Computed values

* surface-hydroxylated m-HfO2(-111) (2.3 OH_t and 2.3 OH_br per nm²), surface O atom (bonded to 2 H and Hf; donating an H bond to F; 0.5 Å above the adsorbate-free surface's top heavy atom) beside reacted HF (split into F (on Hf) and H (on O)), coverage 0.76 × 10¹⁴ cm⁻²: r²SCAN on r²SCAN+rVV10 geometries (remark: other products may be lower) Bader charge of O (ground state) -1.33 e, Bader charge of O (with the core hole, counting its charge) -1.02 e
* alpha-quartz SiO2 (P3221), Te on O's site, charge 0: DFT-r2SCAN Bader charge of O (one atom 3.4 Å from the defect's centre) -1.62 e, Bader charge of O (one atom 3.5 Å from the defect's centre) -1.61 e, Bader charge of Si (one atom 3.6 Å from the defect's centre) 3.23 e, Bader charge of O (one atom 3.8 Å from the defect's centre) -1.62 e, Bader charge of O (one atom 4.9 Å from the defect's centre) -1.61 e, Bader charge of O (one atom 5.4 Å from the defect's centre) -1.61 e
* monoclinic InGaZnO4 (indium gallium zinc oxide) (P2/m, No. 10), pair made of Sn on the In site and a Zn monovacancy, Ga and Zn ordered in rows, charge -1, on the In site with 6 O at 2.17 to 2.23 Å, atom: O with 2 Ga at 1.84 Å and 1 Zn at 2.12 Å, 2.1 Å from the defect: DFT-r2SCAN Bader charge of O (ground state) -1.27 e, change in the Bader charge of O (from the perfect crystal) 0.03 e
* (2×1)-reconstructed Ge(100) surface with one Ge–OH and one Ge–H per dimer, all Ge–OH on the same side of the row, O atom (in ClMoO2; bonded to Mo; one of 2 alike) of the adsorbed product of the step O-H* + MoO2Cl2 → O-MoO2Cl* + HCl, coverage 0.78 × 10¹⁴ cm⁻²: r²SCAN on r²SCAN+rVV10 geometries (remark: the product may have lower forms; less sure, as electrons probably drifted into a level that the hole pulls down) Bader charge of O (with the core hole, counting its charge) -0.53 e, adsorbate's gain of Bader electrons with the core hole (which overstates the charge transfer) 0.41
* clean Mo(110), O atom (in C4O4W; bonded to C, and to 2 Mo of the surface) of the adsorbed product of the step W(CO)5* → W(CO)4* + CO* (earlier: W(CO)6 dissociates at its bond to CO), coverage 0.89 × 10¹⁴ cm⁻²: r²SCAN on r²SCAN+rVV10 geometries (remark: the product may have lower forms) Bader charge of O (ground state) -1.13 e, Bader charge of O (with the core hole, counting its charge) -0.75 e, adsorbate's gain of Bader electrons with the core hole (which overstates the charge transfer) 0.83
* B1 magnesia, pair made of an O monovacancy and an O monovacancy, charge 0, atom: O with 6 Mg at 2.10 to 2.11 Å, 3.0 Å from the defect: DFT-r2SCAN (remark: leaves out electrons in basins with no nucleus) Bader charge of O (ground state) -1.68 e, change in the Bader charge of O (from the perfect crystal) -0.01 e
* alpha-aluminium oxide (R-3c, No. 167), interstitial Ni atom, charge state 0: DFT-r2SCAN Bader charge of O (one atom 3.9 Å from the defect's centre) -1.68 e, Bader charge of O (one atom 4.0 Å from the defect's centre) -1.68 e, Bader charge of Al (one atom 4.8 Å from the defect's centre) 2.52 e
* hydroxylated wurtzite ZnO(0001), with 5.6 bridging OH per nm², surface O atom (bonded to 3 Zn, and to Zn of the adsorbate; level with the adsorbate-free surface's top heavy atom) beside the adsorbed product of the step O-ZnEt* + O3 → O-Zn(CH2CH2-OOOH)* (earlier: ZnEt2 binds at O-H and loses Et as C2H6), coverage 0.92 per nm²: r²SCAN on r²SCAN+rVV10 geometries (remark: the slab has an unscreened polarization field; the product may have lower forms) Bader charge of O (ground state) -1.25 e, Bader charge of O (with the core hole, counting its charge) -0.80 e
* amorphous HfO2 capacitor with TiN(001) electrodes and 5.2 excess O atoms per nm², O atom (bonded to 1 Ti at 1.87 Å and 2 Hf at 2.18 to 2.20 Å; 2.8 Å from the defect's centre; 2.1 Å into the amorphous HfO2 from the electrode's outer plane) at Cl on N's site (in the electrode's outer plane) in a stack: DFT-r2SCAN (remark: one small model of the interface; the stack has a lower, rebuilt form; includes a wider rearrangement of the stack; atoms move off their sites) Bader charge of O (ground state) -1.26 e, gain of electrons on the atom with a core hole (in the bands within about 1 eV of the Fermi level) 0.00
* bixbyite indium sesquioxide, In monovacancy, charge -3, on the In site with 6 O at 2.18 Å, atom: O with 3 In at 2.04 to 2.13 Å, 2.5 Å from the defect: DFT-r2SCAN Bader charge of O (ground state) -1.26 e, change in the Bader charge of O (from the perfect crystal) 0.03 e
* cubic yttrium(III) oxide, Sn on the Y site, charge -1, on the Y site with 6 O at 2.28 Å, atom: O with 3 Y at 2.17 to 2.27 Å and 1 Sn at 2.55 Å, 2.5 Å from the defect: DFT-r2SCAN Bader charge of O (ground state) -1.43 e, change in the Bader charge of O (from the perfect crystal) 0.04 e
* clean Si-Co-Si trilayer-terminated CoSi2(111), O atom (in OS; bonded to S, and to Si of the surface) of reacted SOCl2 (split into OS (on Co and Si) and 2 × Cl (on Co and Si)), coverage 0.91 × 10¹⁴ cm⁻²: r²SCAN on r²SCAN+rVV10 geometries (remark: other products may be lower) Bader charge of O (ground state) -1.27 e, Bader charge of O (with the core hole, counting its charge) -0.82 e, adsorbate's gain of Bader electrons with the core hole (which overstates the charge transfer) 0.73